hydroxylated α-Al2O3(0001) with a bridging OH density of 15.3 nm⁻², band of the O-H stretch of weakly hydrogen-bonded OH bonded to two Al (2 modes per cell) at the reacting site after the step O-H* + O-MoF5* → (O)2MoF4* + HF (earlier: MoF6 binds at O-H and loses F as HF), 1.4 nm² cell
functional: r2SCAN+rVV10
remark: such values missed their lab check in r2SCAN+rVV10; the product may have lower forms
intensity-weighted centroid of the harmonic frequencies: 3795 cm^-1
vibrational wavenumber in the harmonic approximation with hydrogen exchanged for deuterium: 2762 cm^-1

β-Si3N4(0001) with 6.0 NH2 and 6.0 NH per nm², band of the C-H stretch of CH3 bonded to N (the 2nd highest in wavenumber of 4 such; one mode per cell) at the reacting site after the step N-H* + Hf(NEtMe)4 → N-Hf(NEtMe)3* + HNEtMe, 1.5 nm² cell
functional: rev-vdW-DF2
remark: such values missed their lab check in r2SCAN+rVV10; the product may have lower forms
vibrational frequency in the harmonic approximation: 2995 cm^-1

monoclinic HfO2 (P21/c), C on O's site next to Zr on Hf's site, charge +4, at a 3-fold site of O, C1 symmetry, local vibrational mode: the 3rd highest of 3
functional: RPBE at r2SCAN's lattice
remark: its lab check passed, but had no case like this; may lie within the host's longitudinal optical band
vibrational frequency in the harmonic approximation: 840 cm^-1

4H-SiC (P63mc), F on C's site, 4H polytype, charge 0, Cs symmetry, local vibrational mode: the only one, mainly a stretch of Si-F, in a phonon gap
functional: DFT (r2SCAN)
remark: its lab check passed, but had no case like this
vibrational frequency in the harmonic approximation: 678 cm^-1
harmonic frequency with one ²⁸Si atom 1.65 Å from the defect's F replaced by ³⁰Si: 669 cm^-1